Calculated properties

rev-vdW-DF2 run on α-HfIN finished: computed ΔE (lowest direct gap − fundamental gap, free-standing 1L) = 0.00 eV, monolayer ionization potential = 5.92 eV, vacuum level offset ΔE_vac between the two sides of an isolated layer = 0.00 eV, computed Eg(monolayer) − Eg(bulk) = 0.10 eV, isolated-layer net areal moment density m/A = 0 μB per nm²
r2SCAN+D4 run on MoO₃ (C222₁) finished: computed ΔE (lowest direct gap − fundamental gap, free-standing 1L) = 0.00 eV, monolayer ionization potential = 8.18 eV, vacuum level offset ΔE_vac between the two sides of an isolated layer = 0.00 eV, computed Eg(monolayer) − Eg(bulk) = 0.08 eV, isolated-layer net areal moment density m/A = 0 μB per nm²
r2SCAN+rVV10 run on GeInTe₃ (R3̄) finished: computed ΔE (lowest direct gap − fundamental gap, free-standing 1L) = 0.00 eV, monolayer ionization potential = 5.54 eV, vacuum level offset ΔE_vac between the two sides of an isolated layer = 0.00 eV, computed Eg(monolayer) − Eg(bulk) = 0.44 eV, isolated-layer net areal moment density m/A = 0 μB per nm²
r2SCAN+rVV10 run on Cl₂Zn (R3̄m) finished: computed ΔE (lowest direct gap − fundamental gap, free-standing 1L) = 0.06 eV, monolayer ionization potential = 8.17 eV, vacuum level offset ΔE_vac between the two sides of an isolated layer = 0.00 eV, computed Eg(monolayer) − Eg(bulk) = 0.39 eV, isolated-layer net areal moment density m/A = 0 μB per nm²